Computed values

| formula | case | functional | remark | result |
|---|---|---|---|---|
| pristine RuAl(110) | surface Ru atom (bonded to H, 6 Al and 4 Ru, and to C of the adsorbate; 0.1 Å above the adsorbate-free surface's top heavy atom; one of 2 alike) beside reacted InMe3 (split into CH3In (on Al and Ru) and 2 × CH3 (on Al and Ru)), coverage 1.00 per nm² | r²SCAN+rVV10 | other products may be lower | bond length Ru-H 2.05 Å; shortest bond length Ru-Al 2.55 Å; longest bond length Ru-Al 2.63 Å; shortest bond length Ru-Ru 2.93 Å; longest bond length Ru-Ru 3.02 Å; bond length Ru-C (to the adsorbate) 2.31 Å |
| adsorbate-free Ru (0001) facet | surface Ru atom (bonded to H and 9 Ru; level with the adsorbate-free surface's top heavy atom; one of 4 alike) beside reacted SiH2Cl2 (split into Cl2Si (on Ru) and 2 × H (on Ru)), coverage 0.99 per nm² | r²SCAN+rVV10 | other products may be lower | bond length Ru-H 1.97 Å; shortest bond length Ru-Ru 2.57 Å; longest bond length Ru-Ru 2.72 Å |